Simulation summary

According to r2SCAN+rVV10, RbDyS2(10-14) (R-3m)/Ag2BaS2(10-11) (P-3m1) has a separation work of 0.67 J m⁻², a closest atomic contact across the interface of 2.56 Å and an interface dipole Δ of -0.08 eV.
At the r2SCAN+rVV10 level, nickel monoaluminide (110) (Pm-3m)/neodymium niobate (010) (C2/c) (remark: this method failed a lab check: work of separation) shows a separation work of 0.84 J m⁻².
At the r2SCAN+rVV10 level, the interface between CuAu(101) and alumina(11−20) (corundum type) (remark: this method failed a lab check: a work of adhesion's change between two substrates) shows an ideal work of separation (W_sep) of 1.33 J m⁻², a work of adhesion (capped at twice the metal surface energy) of 1.33 J m⁻² and a contact angle of 93 degrees.
According to r2SCAN+rVV10, the interface between molybdenum(110) and zirconia(−111) (baddeleyite type) (remark: this method failed a lab check: a work of adhesion's change between two substrates) has an ideal work of separation (W_sep) of 1.81 J m⁻², a work of adhesion (capped at twice the metal surface energy) of 1.81 J m⁻² and a contact angle of 117 degrees.
At the r2SCAN+rVV10 level, nickel monosilicide (011) (Pnma)/nickel germanide (011) (Pnma) shows a separation work of 3.36 J m⁻², a closest atomic contact across the interface of 2.32 Å and a contact potential difference (CPD) of 0.04 eV.
At the r2SCAN+rVV10 level, barium orthostannate (001) (I4/mmm)/BaB2Se6(001) (Cmce) shows a separation work of 0.31 J m⁻², a closest atomic contact across the interface of 3.14 Å and an interface dipole Δ of -0.56 eV.
According to r2SCAN+rVV10, indium phosphide (100) (F-43m)/strontium titanate (100) (Pm-3m) has a separation work of 0.79 J m⁻², a closest atomic contact across the interface of 2.25 Å and an interface dipole Δ of 0.86 eV.
At the r2SCAN+rVV10 level, TaMoN(001) (P4/nmm)/silver hexafluoroantimonate (100) (Ia-3) (remark: this method failed a lab check: work of separation) shows a separation work of 2.26 J m⁻².
According to r2SCAN+rVV10, iridium(111) (Fm-3m)/aluminum arsenide (111)A (F-43m) (remark: this method failed a lab check: work of separation) has a separation work of 2.36 J m⁻².
According to r2SCAN+rVV10, F-43m InSb(100) on R-3m CuAlO2(01-12) has a separation work of 0.47 J m⁻², a closest atomic contact across the interface of 2.33 Å and an interface dipole Δ of 0.42 eV.
According to r2SCAN+rVV10, Im-3m W(111) on P-3m1 La2O3(0001) (remark: this method failed a lab check: work of separation) has a separation work of 1.91 J m⁻².
According to r2SCAN+rVV10, holmium arsenide (100) (Fm-3m)/Ru5Si3(010) (Pbam) has a separation work of 2.37 J m⁻², a closest atomic contact across the interface of 2.39 Å and a contact potential difference (CPD) of -0.58 eV.
At the r2SCAN+rVV10 level, the interface between nickel(111) and orthorhombic perovskite-type calcium zirconate (001) (remark: this method failed a lab check: a work of adhesion's change between two substrates) shows an ideal work of separation (W_sep) of 1.46 J m⁻², a work of adhesion (capped at twice the metal surface energy) of 1.46 J m⁻² and a contact angle of 114 degrees.
At the r2SCAN+rVV10 level, Fm-3m CoSi2(110) on I-42d AgInS2(101) (remark: this method failed a lab check: work of separation) shows a separation work of 1.24 J m⁻².
According to r2SCAN+rVV10, InGaP2(100) (P-4m2) [zincblende (110)]/Ga2AsP(112) (P-4m2) [zincblende (110)], fit 4 has a separation work of 1.93 J m⁻², a minimum atom–atom separation across the interface of 2.34 Å and an interface dipole Δ of 0.14 eV.
At the r2SCAN+rVV10 level, germanium(100) (Fd-3m)/dysprosium chloride (001) (Cmcm) shows a separation work of 0.36 J m⁻², a closest atomic contact across the interface of 2.49 Å and an interface dipole Δ of -0.35 eV.